Simulation summary

diamond cubic elemental silicon (space group Fd-3m), C–N complex (C_i–N_i), charge 0, Cs symmetry, local vibrational mode: the highest of 6, shared by the defect's N and C
functional: RPBE at r2SCAN's lattice
harmonic wavenumber (64-site cell, one k-point): 1088 cm-1